Calculations on Mo(CO)6 adsorbed on a full inhibitor layer of butanoic acid (bound by nPrCOOH + NH2* → C4H7O2* + NH3; 4.3 per nm²), less one molecule per cell, on amorphous Si3N4 with 4.3 NH2 and 4.3 NH per nm² (1.16 nm² cell, gas at 10 Pa) with transition-state theory on HSE06-D3(BJ)//r2SCAN+rVV10 (remark: not checked against measurements; one patch of a glass that a learned potential made; the slab has a lower form; with estimated vibrations) yield a base-10 logarithm of the equilibrium fractional coverage of the intact adsorbate at 250 °C, without reactions of -7.0. Calculations on RuO4 adsorbed on a full inhibitor layer of butyl(dimethylamino)dimethylsilane (bound by SiMe2(nBu)(NMe2) + H* → SiC6H15* + C2H7N; 2.1 per nm²) on amorphous SiO$_2$ with 4.1 OH/nm² (cell footprint 1.45 nm², gas pressure set to 10 Pa) with transition-state theory on optB88-vdW//r2SCAN+rVV10 (remark: not checked against measurements; one patch of a glass that a learned potential made; the slab has a lower form; with estimated vibrations) yield a base-10 logarithm of the equilibrium fractional coverage of the intact adsorbate at 250 °C, without reactions of -5.7. Calculations on octylphosphonic acid adsorbed on bare Cu(111) surface (cell footprint 1.48 nm², gas pressure set to 10 Pa) with transition-state theory on optB88-vdW//r2SCAN+rVV10 (remark: not checked against measurements; crowded by its periodic images) yield a base-10 logarithm of the equilibrium fractional coverage of the intact adsorbate at 250 °C, without reactions of -0.2. Calculations on dicobalt hexacarbonyl tert-butylacetylene adsorbed on bare Ru(0001) surface (cell footprint 1.01 nm², gas pressure set to 10 Pa) with transition-state theory on optB88-vdW//r2SCAN+rVV10 (remark: not checked against measurements; the adsorbed molecule has a nearly broken bond) yield a base-10 logarithm of the equilibrium fractional coverage of the intact adsorbate at 250 °C, without reactions of 0.0. With transition-state theory on HSE06-D3(BJ)//r2SCAN+rVV10, we obtain for MoO2Cl2 adsorbed on a full inhibitor layer of 3-hexyne (bound by hexyne + H* → C6H11*; 2.7 per nm²), less one molecule per cell, on amorphous TiO$_2$ with 4.1 OH/nm² (cell footprint 1.46 nm², gas pressure set to 10 Pa) (remark: not checked against measurements; one patch of a glass that a learned potential made; with estimated vibrations) a base-10 logarithm of the equilibrium fractional coverage of the intact adsorbate at 400 °C, without reactions of -5.8. With transition-state theory on HSE06-D3(BJ)//r2SCAN+rVV10, we obtain for acetylacetone (enol) adsorbed on amorphous HfO$_2$ with 6.7 OH/nm² (cell footprint 1.19 nm², gas pressure set to 10 Pa) (remark: not checked against measurements; one patch of a glass that a learned potential made) a base-10 logarithm of the equilibrium fractional coverage of the intact adsorbate at 250 °C, without reactions of -0.9. Calculations on isopropoxodimethylaluminium adsorbed on bare W(110) surface (cell footprint 1.13 nm², gas pressure set to 10 Pa) with transition-state theory on r2SCAN+rVV10 yield a base-10 logarithm of the equilibrium fractional coverage of the intact adsorbate at 250 °C, without reactions of 0.0. Calculations on Mo(CO)6 adsorbed on a full inhibitor layer of butyl(dimethylamino)dimethylsilane (bound by SiMe2(nBu)(NMe2) + H* → SiC6H15* + C2H7N; 2.7 per nm²), less one molecule per cell, on amorphous Al2O3 with 7.2 OH per nm² (1.11 nm² cell, gas at 10 Pa) with transition-state theory on ωB97M-V//r2SCAN+rVV10 (remark: not checked against measurements; one patch of a glass that a learned potential made; the reference layer relaxed to a lower form; the slab has a lower form; with estimated vibrations) yield a base-10 logarithm of the equilibrium fractional coverage of the intact adsorbate at 250 °C, without reactions of -8.4. Calculations on benzenethiol adsorbed on clean TiN(100) surface (cell footprint 1.16 nm², gas pressure set to 10 Pa) with transition-state theory on r2SCAN+rVV10 (remark: not checked against measurements) yield a base-10 logarithm of the equilibrium fractional coverage of the intact adsorbate at 250 °C, without reactions of -2.4.